First-principles data

* GaAs, Ta atom occupying a Ga lattice site, charge state +1, 1 unpaired electron: HSE06 (remark: from a small supercell, whose images affect the defect strongly; rough, as its distortion may be an artifact of one k-point) Ta-As bond length (4 nearest As atoms) 2.50 Å